compound & system & method & remark & result \\
\hline
gas-phase ion-pair formation e⁻ + Nb(NtBu)Cl → NbCl⁻ + NtBu⁺ (rearranged) + e⁻ & - & ωB97M-V//ωB97X-D3(BJ) & not checked against measurements; a ground state's spin is unsure & thermochemical threshold energy at 0 K 10.29 eV \\
Mo self-diffusion along the Σ3 (111)[1-10] symmetric tilt grain boundary in bcc Mo & - & PBEsol & the same calculation in r2SCAN missed its lab check & migration barrier of the Mo vacancy (along [1-10]) 0.66 eV; migration barrier of the Mo vacancy (along [11-2]) 0.66 eV; migration barrier of the Mo self-interstitial (along [1-10]) 1.30 eV; migration barrier of the Mo self-interstitial (along [11-2]) 1.30 eV \\
a-InGaZnO (In:Ga:Zn = 1:3:6) & Zn atom (bonded to 4 O at 1.91 to 2.05 Å), quenched sample no. 3, free of defects & HSE06 on r2SCAN geometries & such values missed their lab check; a learned potential made the glass & quadrupole coupling C_Q of ⁶⁷Zn 19.2 MHz \\
wurtzite zinc oxide & N$_{\mathrm{O}}$-N$_{\mathrm{O}}$, charge -1, spin 1/2, about Cs symmetry, nucleus: Zn with 1 N at 1.96 Å and 3 O at 1.98 to 2.00 Å, 1.96 Å from the atom with the most spin & DD-PBE0 on HSE06 geometries & - & quadrupole coupling eQVzz/h of ⁶⁷Zn -9.86 MHz; net spin on the atom (in its Voronoi cell) 0.034 electrons \\
Ru single atom on a free-standing 1H-MoTe$_{2}$ monolayer with a single O-for-Te substitution in the top Te layer & at the saddle point for penetration through the sheet & r2SCAN+rVV10 & - & deformation energy of the sheet 2.06 eV \\
octamethylcyclotetrasiloxane adsorbed on hydroxylated α-Al2O3(0001), with 15.3 bridging OH per nm² & associative (non-dissociative) adsorption at 0.73 nm⁻² & ωB97M-V//r2SCAN+rVV10 & not checked against measurements & adsorption energy (negative if bound) -1.13 eV \\
gas-phase reaction BH2I → BH + HI & - & CCSD(T)//PBE0-D3(BJ) & not checked against measurements & reaction enthalpy at 298 K 397.8 kJ/mol \\
an α-In2Se3-type monolayer of In2Se3 & uniform polarization reversal at fixed lattice, starting with the fourfold metal below and sixfold above, s is the path length over all atoms & r2SCAN+rVV10 & not checked against measurements & energy relative to the start at s = 1.99 Å 22.7 meV per 5-atom cell; energy relative to the start at s = 2.31 Å 13.0 meV per 5-atom cell; energy relative to the start at s = 2.55 Å 11.8 meV per 5-atom cell \\